Computed values

According to r2SCAN+rVV10 on rescaled r2SCAN geometries, one B atom captured by the Al monovacancy in Ti₂AlC in P6₃/mmc, No. 194 (B next to 4 Al and 4 Ti, including the vacancy's formation, B taken from α-rhombohedral B, removed Al referred to the pure element) (remark: not checked against measurements) has an E_sol (no ZPE) of 2.39 eV.

According to r2SCAN, an In atom (bonded to 5 O; 2.09 Å from the defect) at an O vacancy (charge +2; the missing O was bonded to 3 In and 1 Zn; nearest metals In at 2.1 Å, In at 2.4 Å, Zn at 2.5 Å, In at 2.8 Å and Zn at 3.1 Å) in amorphous mixed oxide of indium, gallium and zinc in the atomic proportions 2:1:1 (remark: such values missed their lab check, which had only other elements; a learned potential made the glass; includes a lasting rearrangement of the glass) has a ¹¹⁵In nuclear quadrupole coupling constant (C_Q) of -185 MHz and an EFG asymmetry parameter η of 0.49.

At the ωB97M-V//ωB97X-D3(BJ) level, gaseous TaCl(OMe)⁺ (triplet, cation of: chloro(methoxo)tantalum) (remark: the singlet is spin-contaminated, so the true gap is probably about twice this) shows an E_el(S = 0) − E_el(S = 1) of 0.08 eV.

According to r2SCAN, a Ga atom (bonded to 5 O at 1.88 to 2.09 Å) in a-InGaZnO₄ (low density, 5.24 g/cc) (defect-free, quenched sample 1) (remark: such values missed their lab check; a learned potential made the glass; the sign means little, as η is near 1) has a ⁷¹Ga quadrupole coupling constant (C_Q) of 26.0 MHz and an EFG asymmetry parameter η of 0.93.

At the r2SCAN+rVV10 level, SiH4 adsorbed on α-cristobalite SiO2(101) with 4.9 Si-H per nm² (coverage 0.61 per nm², intact) shows a surface deformation energy of 0.00 eV, an adsorbate distortion energy of 0.00 eV, an interaction energy between the deformed adsorbate and the deformed surface of -0.18 eV, an E_c^nl contribution to E_ads of -0.12 eV, a ZPE change on adsorption of 0.03 eV and an ω_max of the adsorbate (harmonic) of 2242 cm^-1.

At the r2SCAN+rVV10//rev-vdW-DF2 level, the reaction Ir(CH3C(O)CHC(CH2)O)(acac)2* → Ir(acac)2* + CH3C(O)CHC(CH2)O* on Al/Ir-terminated IrAl(110) (acac: acetylacetonate) (remark: this method puts whole depositions too far uphill) shows a Δ_rE for separately adsorbed species of -1.00 eV.

According to DD-RSH-CAM, an Au-on-Zn substitution (Au(Zn)) in Zn₂SnO₄ in P4₁22, No. 91 (on the 4c site with 4 O neighbours at a mean 1.99 Å) has a nearest-neighbour Au–O distance, charge state +3 of 1.92 Å, an off-center displacement of Au (charge state +3) of 0.98 Å, a nearest-neighbour Au–O distance, charge state +1 of 2.05 Å, an off-center displacement of Au (charge state +1) of 0.01 Å, a nearest-neighbour Au–O distance, charge state 0 of 2.00 Å and an off-center displacement of Au (charge state 0) of 0.46 Å.

At the RPBE level, an Y-on-Ta substitution (Y(Ta)) in WC-type TaN (remark: not checked against measurements) shows a P_min, lowest principal value of the elastic dipole tensor P_ij (P > 0 for expansion) of 10.1 eV, a middle principal value of the elastic dipole tensor P_ij (positive = expands the crystal) of 13.8 eV and a P_1 (elastic dipole principal values ordered P_1 ≥ P_2 ≥ P_3, positive for dilatation of the crystal) of 13.8 eV.